Computed values

PBE0-D3(BJ)/SMD//B3LYP-D4 gives F⁻-induced Si–N bond scission in the SiCN model cluster SiF₃-NHSi(CH₃)₃ in water (microsolvated by 3 extra waters, 1 mol/L etchant, associative route) (remark: this method missed its lab check) a Gibbs energy of the reactant complex relative to the separated reactants (25 °C) of 24.4 kJ/mol, a Gibbs energy of the first transition state relative to the separated reactants (Si-F forms, 25 °C) of 27.4 kJ/mol, a Gibbs energy of the first intermediate relative to the separated reactants (adduct, 25 °C) of -11.2 kJ/mol, a Gibbs energy of the second transition state relative to the separated reactants (Si-O forms, 25 °C) of 32.0 kJ/mol, a Gibbs energy of the second intermediate relative to the separated reactants (adduct, 25 °C) of 30.5 kJ/mol and a Gibbs energy of the third transition state relative to the separated reactants (2 H transfers, 25 °C) of 32.4 kJ/mol.

PBE0-D3(BJ)/SMD//B3LYP-D4 predicts that the aqueous cleavage of the Si-Ge bond of Si(OH)3-GeH3 (a cluster model of SiGe) by water (helped by NH3) (3 further explicit waters, etchant at 1 mol/L, associative path) (remark: this method missed its lab check) has a Gibbs energy of the reactant complex relative to the separated reactants (25 °C) of 4.8 kJ/mol, a Gibbs energy of the first transition state relative to the separated reactants (Si-O forms, 25 °C) of 61.7 kJ/mol, a Gibbs energy of the first intermediate relative to the separated reactants (adduct, 25 °C) of 52.8 kJ/mol, a Gibbs energy of the second intermediate relative to the separated reactants (adduct, 25 °C) of 41.5 kJ/mol, a Gibbs energy of the third intermediate relative to the separated reactants (with the bond broken and a new group on the center, 25 °C) of -5.1 kJ/mol and a Gibbs energy of the fourth transition state relative to the separated reactants (H transfer, 25 °C) of 6.8 kJ/mol.

r²SCAN-D4/SMD//B3LYP-D4 gives aqueous Si-O scission with H₃PO₄ as the etching species (Si(OH)₃-OSi(OSiH₃)₃ cluster for SiO₂) (microsolvated by 3 extra waters, 1 mol/L etchant, associative route) (remark: this method missed its lab check) a Gibbs energy of the reactant complex relative to the separated reactants (25 °C) of 9.2 kJ/mol, a Gibbs energy of the first transition state relative to the separated reactants (Si-O forms, 25 °C) of 48.6 kJ/mol, a Gibbs energy of the first intermediate relative to the separated reactants (adduct, 25 °C) of 46.1 kJ/mol, a Gibbs energy of the second transition state relative to the separated reactants (H transfer, 25 °C) of 55.6 kJ/mol, a Gibbs energy of the second intermediate relative to the separated reactants (adduct, 25 °C) of 62.6 kJ/mol and a Gibbs energy of the third transition state relative to the separated reactants (Si-O breaks, 25 °C) of 66.4 kJ/mol.

ωB97M-V/SMD//B3LYP-D4 gives the Si-H bond of Si(SiH₃)₂(OH)-H, a model cluster for silicon, oxidized by aqueous H₂O₂ in the presence of NH₃ (3 additional explicit water molecules, 1 M preassociated etchant, stepwise oxidation) (remark: this method missed its lab check) a Gibbs energy of the reactant complex relative to the separated reactants (25 °C) of 18.8 kJ/mol, a Gibbs energy of the first transition state relative to the separated reactants (Si-O forms and H transfer, 25 °C) of 35.2 kJ/mol, a Gibbs energy of the intermediate relative to the separated reactants (adduct, 25 °C) of 27.9 kJ/mol, a Gibbs energy of the second transition state relative to the separated reactants (H-O forms, Si-H breaks and O-O breaks, 25 °C) of 99.9 kJ/mol and a Gibbs energy of the product complex relative to the separated reactants (25 °C) of -415.2 kJ/mol.

DLPNO-CCSD(T)/CBS//B3LYP-D4 plus ωB97M-V/SMD solvation gives Si–Si bond breaking by NH₃ attack on Si(SiH₃)₂(OH)-SiH₃ in water (cluster model for Si) (microsolvated by 3 extra waters, 1 mol/L etchant, associative route) (remark: this method missed its lab check) a Gibbs energy of the reactant complex relative to the separated reactants (25 °C) of 21.8 kJ/mol, a Gibbs energy of the first intermediate relative to the separated reactants (adduct, 25 °C) of 63.3 kJ/mol, a Gibbs energy of the second intermediate relative to the separated reactants (with the bond broken and a new group on the center, 25 °C) of 118.0 kJ/mol, a Gibbs energy of the third transition state relative to the separated reactants (H transfer, 25 °C) of 117.3 kJ/mol and a Gibbs energy of the product complex relative to the separated reactants (25 °C) of -23.6 kJ/mol.

ωB97M-V/SMD//B3LYP-D4 gives the aqueous cleavage of the Si-Si bond of SiH(OH)-SiH2 in the ring SiH(OH)(SiH2)5 (a cluster model of amorphous silicon) by HF (microsolvated by 3 extra waters, 1 mol/L etchant, associative route) (remark: this method missed its lab check) a Gibbs energy of the reactant complex relative to the separated reactants (25 °C) of 18.8 kJ/mol, a Gibbs energy of the first transition state relative to the separated reactants (Si-F forms and 2 H transfers, 25 °C) of 54.5 kJ/mol, a Gibbs energy of the first intermediate relative to the separated reactants (adduct, 25 °C) of 52.3 kJ/mol, a Gibbs energy of the second transition state relative to the separated reactants (Si-Si breaks, 25 °C) of 76.8 kJ/mol, a Gibbs energy of the second intermediate relative to the separated reactants (with the bond broken and a new group on the center, 25 °C) of 59.9 kJ/mol and a Gibbs energy of the third transition state relative to the separated reactants (2 H transfers, 25 °C) of 62.6 kJ/mol.

PBE0-D3(BJ)/SMD//B3LYP-D4 gives the Si(NH₂)₂(OH)-NH₂ + NH₄⁺/HF₂⁻ reaction in water (Si–N cleavage, silicon nitride cluster model) (1 M pre-complexed etchant, +3 explicit H2O, associative route) (remark: this method missed its lab check) a Gibbs energy of the reactant complex relative to the separated reactants (25 °C) of -12.2 kJ/mol, a Gibbs energy of the first transition state relative to the separated reactants (Si-F forms, 25 °C) of 14.9 kJ/mol, a Gibbs energy of the intermediate relative to the separated reactants (adduct, 25 °C) of -36.2 kJ/mol, a Gibbs energy of the second transition state relative to the separated reactants (Si-N breaks, 25 °C) of -16.0 kJ/mol and a Gibbs energy of the product complex relative to the separated reactants (25 °C) of -93.2 kJ/mol.

ωB97M-V/SMD//B3LYP-D4 gives the H₃PO₄-assisted Ge-Si hydrolysis step in aqueous etching of SiGe (modeled by the GeH(SiH₃)₂-SiH₃ cluster) (with 3 extra water molecules treated explicitly, 1 mol L⁻¹ etchant, direct pathway involving no adduct) (remark: this method missed its lab check) a Gibbs energy of the reactant complex relative to the separated reactants (25 °C) of 33.1 kJ/mol and a Gibbs energy of the product complex relative to the separated reactants (25 °C) of 38.4 kJ/mol.